Computed values

When Cr2 Ni1 O6 Sn1 (R3) is calculated with SevenNet-l3i5 (machine-learned potential), the volume per atom is 10.9 Å³ per atom.

We ran DFT-PBEsol on Cd4 Hg2 Se1 Te5 (Cm) (pressure: 2 GPa) and found that its volume per atom is 32.0 Å³ per atom.

When S4 V1 W1 (C2/m) is calculated with rVV10, the volume per atom is 18.0 Å³ per atom.

We ran MACE-MPA-0 (machine-learned potential) on Hf2OsAl3 (P63/mmc) and found that its volume per atom is 16.8 Å³ per atom.

We ran DFT-PBEsol on ScBi3Ru2O9 (C2/m) (at 15 GPa) (remark: doubtful) and found that its volume per atom is 11.7 Å³ per atom.

We ran HSEsol on Ag5 In4 Ni1 (C2/m) (-1.2% isotropic strain within the (001) plane) and found that its volume per atom is 19.7 Å³ per atom.

When Mg2 Mo1 O6 Sc1 (C2/m) is calculated with DFT-PBEsol, the volume per atom is 10.9 Å³ per atom.

We ran DFT-r2SCAN on Ag1 Au1 In2 (P3m1) (pressure: 2 GPa) and found that its volume per atom is 20.6 Å³ per atom.